[HSE06+D3] monoclinic C6H12 in P2_1/c, #14, at 3 GPa: calculated bandgap energy = 8.4 eV
[hybrid DFT (HSE06)] hexagonal CaLa2HfO6 in P-6m2, #187: calculated bandgap energy = 1.8 eV
[DFT (r2SCAN)] trigonal Ni2Pd4Cu3In3 in P3m1, #156, at 9 GPa: calculated bandgap energy = 0.0 eV
[hybrid DFT (HSE06)] Mg2TiO4 in Imma, at 12 GPa: calculated bandgap energy = 5.2 eV
[GLLB-SC] tetragonal MgPb4SSe4 in I4/m, #87, +1% biaxial strain in the (001) plane: calculated bandgap energy = 1.7 eV
[MVS] trigonal InAl2P2As in P3m1, #156: calculated bandgap energy = 1.6 eV
[OFR2] trigonal MnRe2O8 in P-3m1, #164, +1.5% biaxial strain in the (0001) plane (remark: not the ground state): calculated bandgap energy = 1.6 eV
[B3PW91] NaInCr2O8 in C2/m: calculated bandgap energy = 4.1 eV
[PBE0@PBE] CsLaSn2O6 in P4/mmm, -1.5% uniaxial strain along [001], other dimensions held: calculated bandgap energy = 3.6 eV
[DFT (LDA)] trigonal Ga6P2AsSb3 in P3m1, #156, +1% biaxial strain in the (0001) plane: calculated bandgap energy = 0.0 eV
[DFT (r2SCAN)] trigonal BaAg2C2O6 in P-3, #147: calculated bandgap energy = 2.8 eV
[HSEsol] trigonal WTeO6 in P-3, #147: calculated bandgap energy = 2.9 eV